Computed values

| compound | space group | system | functional | lowest optical phonon at the zone centre (negative if imaginary) [cm⁻¹] |
|---|---|---|---|---|
| ordered W0.5Mo0.5 | #65 | (001) biaxial strain, ε_∥ = -3.6%, ε_⊥ = 0 | EAM (force field) | 152.7 |
| ordered In0.5Al0.5B2Sb3 | #8 | - | PET-OMAD-S (machine-learned potential) | 39.66 |
| lithium indate | #166 | - | LDA | 118.7 |
| Sn2GeSe6 | P-31m | at 3 GPa | SevenNet-0+D3(BJ) (machine-learned potential) | 32.79 |
| Pd2NiSi6 | #71 | - | SevenNet-l3i5 (machine-learned potential) | 65.59 |
| orthorhombic tridymite (silicon(IV) oxide) | #20 | - | BKS (force field) | 38.43 |
| ordered Sn0.25Ge0.75 | #156 | - | GFN1-xTB (tight binding) | 28.75 |
| δ-AuSn | #194 | - | PET-MAD-S 1.6 (machine-learned potential) | 47.10 |
| Cd2HgS2Se | #156 | (0001) biaxial strain, ε_∥ = +1.6%, ε_⊥ = 0 | PBE+D3(BJ) | 21.33 |
| B2 ruthenium monoaluminide | - | (001) biaxial strain, ε_∥ = +2%, ε_⊥ = 0 | PBEsol | 295.4 |
| hcp Mg | P63/mmc | -3.6% biaxial strain in the (11-20) plane | MEAM (force field) | 138.9 |
| AgMgBO3 | #194 | - | r²SCAN+rVV10 | -201.3 |
| ordered CdTe0.75Se0.25 | #215 | (111) biaxial strain, ε_∥ = +3%, ε_⊥ = 0 | LDA | 41.95 |
| A-type yttrium sesquioxide | - | biaxial ε_∥ = -2%, (10-10) plane | PBEsol | 144.3 |
| ZrTa2C3 | P-3m1 | +2.4% uniaxial strain along [0001], other dimensions held | PET-OMAD-S (machine-learned potential) | 98.30 |
| Pb2HfTiO6 | Fm-3m | - | MACE-MPA-0 (machine-learned potential) | -122.4 |
| GaNbC2 | #186 | at the lattice parameters of GaVC2 | PET-OMat-S (machine-learned potential) | 53.35 |
| gallium monotelluride | - | 2D form | PBEsol | 43.10 |
| Cs2YAsSe | P-6m2 | - | PBEsol | -51.66 |
| hexagonal molybdenum(IV) telluride | - | biaxial ε_∥ = +1.5%, (0001) plane | LDA | 25.66 |
| TiBiAl2O6 | P4/mmm | - | MACE-MPA-0 (machine-learned potential) | -286.9 |
| Al2AsSb | R3m | -0.75% biaxial strain in the (0001) plane | PBE | 59.64 |
| cadmium diarsenide | #98 | biaxial ε_∥ = +3%, (001) plane | PW91 | 48.77 |
| ScYSi2O7 | #5 | at the lattice parameters of ScInSi2O7 | r2SCAN | 122.1 |
| Ta2MoHg | #225 | under 12 GPa | PBEsol | 131.8 |
| Sc2Ge2Te5 | #164 | - | rVV10 | -28.02 |
| TiO2 | P3221 | +0.8% biaxial strain in the (0001) plane | PET-OMAD-S (machine-learned potential) | 39.59 |
| FePtNi2 | #47 | - | SevenNet-l3i5 (machine-learned potential) | 77.15 |
| SrAgAs | #194 | - | PBE+D3(BJ) | 43.86 |
| TiBi2AlO6 | #146 | - | MACE-MPA-0 (machine-learned potential) | 72.34 |
| SbTaBr8 | #10 | - | PBE+D3(BJ) | -33.43 |
| Li18Ga5Si3 | #156 | - | PET-OMat-S (machine-learned potential) | 34.09 |